Calculated properties

| Formula | Space group | System | Functional | Remark | Result |
|---|---|---|---|---|---|
| amorphous In-Zn oxide (In:Zn = 5:1) | - | O vacancy holding one H (charge +1) | DFT-r2SCAN | not checked against measurements; a learned potential made the glass; without the cell's charged background, about 0.2 eV higher per unit of positive charge; with the core hole its sign may differ; some sites include a lasting rearrangement of the glass | initial-state O 1s binding energy shift (averaged over O atoms within 4 Å of the defect, relative to the same atoms in the defect-free structure, mean of 21 sites) 0.10 eV; initial-state O 1s binding energy shift (averaged over O atoms within 4 Å of the defect, relative to the same atoms in the defect-free structure, minimum of 21 sites) -0.12 eV; initial-state O 1s core-level shift (CLS) in binding energy, averaged over O within a 4 Å radius of the defect versus the same atoms in the pristine host, highest among 21 defect sites 0.20 eV |
| 4H-silicon carbide | P6_3mc | complex of a C vacancy defect and substitutional Sc on the Si site (VC–ScSi), 4H polytype, charge -2, spin 1/2, on the hexagonal site of C and the quasi-cubic site of Si, about Cs symmetry, nucleus: C with 4 Si at 1.88 to 1.95 Å, 3.4 Å from the atom with the most spin, mean of 2 alike | DD-PBE0 on HSE06 geometries | - | ¹³C isotropic hyperfine parameter a_iso 56.5 MHz; ¹³C anisotropic hyperfine parameter b (A∥ = a + 2b) 5.87 MHz; net unpaired spin inside the atomic Voronoi polyhedron 0.071 electrons |
| β-Si3N4(0001) with 6.0 NH2 and 6.0 NH per nm² | - | Si atom (in C2H10N3Si; bonded to H and 2 N, and to N of the surface) of the adsorbed product of the step N-SiH(NMe2)2* + N2H4 → N-SiH(NMe2)(NHNH2)* + HNMe2 (earlier: SiH(NMe2)3 binds at N-H and loses NMe2 as HNMe2), coverage 0.67 per nm² | HSE06 ΔSCF on r²SCAN+rVV10 geometries | not checked against measurements; the product may have lower forms | ΔBE(Si 2p3/2) relative to Si bonded to H and 3 N in gas-phase SiH(NMe2)3 -1.03 eV |
| atomic I on CH2CHCH2-precovered Ru(0001) (2.9 CH2CHCH2/nm²) | - | slab area 1.02 × 10⁻¹⁴ cm² per cell | r²SCAN+rVV10//rev-vdW-DF2 | the same calculation in rev-vdW-DF2 missed its lab check on clean surfaces | adsorption energy E_ads (negative = bound) -3.89 eV; coverage-induced change in adsorption energy from the clean surface (positive if weaker) 0.01 eV |
| Si-site Al at the (111) twin boundary in NiSi (MnP structure type) | - | Si substitutional site, 1.1 Å off the boundary plane, 1 solute/1.14 nm² | DFT-r2SCAN | not checked against measurements | segregation energy from substitutional solution in the NiSi bulk (negative when the solute is bound) 0.43 eV |
| amorphous In-Zn oxide (In:Zn = 1:2) | - | O atom (neighbours Zn at 1.99 Å (which has 4 O), In at 2.14 Å (6 O), In at 2.17 Å (6 O), In at 2.17 Å (5 O)), defect-free, quenched sample 1, 1 eV broadening, energy scale calibrated to ZnO's measured peak | r²SCAN with half a core hole | such values missed their lab check; a learned potential made the glass | O K-edge onset energy (σ = 0.25 Mb) 531.66 eV; O K-edge XAS centroid (528–548 eV) 538.65 eV; O K-edge XANES peak energy (peak 1 of 2) 534.2 eV; energy position of oxygen K-edge XANES peak 2 of 2 539.6 eV |
| melt-quenched amorphous InGaZnO4 (quench rate 270 K/ps) | - | O atom (bonded to 1 In, 1 Ga and 2 Zn; 3.09 Å from the defect) at an O vacancy holding one H (charge -1; as H on metal; the missing O was bonded to 1 In, 1 Ga and 2 Zn; nearest metals Ga at 1.7 Å, Zn at 1.9 Å, In at 2.1 Å, Zn at 2.2 Å and Zn at 3.4 Å) | DFT-r2SCAN | not checked against measurements; a learned potential made the glass; metals trap two of the electrons, and in HSE06 such forms are almost never as stable as charge +1; without the cell's charged background, about 0.2 eV higher per unit of positive charge; with the core hole its sign may differ | initial-state O 1s core-level shift (CLS) from the mean O binding energy in the defect-free film 0.05 eV; O 1s binding energy shift in the initial-state approximation, relative to the same atom without the defect 0.02 eV |
| alpha-aluminium oxide | - | complex of substitutional Si on the Al site and substitutional Ca on the Al site (SiAl–CaAl), lowest-energy structure taken separately for each charge | DD-r²SCAN | its two charges lie on unlike sites or axes; not checked against measurements | (2-/0) defect level above the top of the valence band 8.73 eV; d(ET − EV)/dp, 0/-2 level 41 meV/GPa; pressure dependence of the (0/-2) level depth below EC, d(EC − ET)/dP 9 meV/GPa |